First-principles data

Formula  Space group  Case  Method  Computed VBM–CBM gap [eV]
NbCo  P4/mmm  -  HSE12s  0.0
ScHfPtPd  F-43m  -  HSE06  0.0
TiMo2TaSi4  Pmm2  +1.5% [010] uniaxial strain  HSE06  0.0
ordered HgSe0.75Te0.25  R-3m  -  LDA  0.0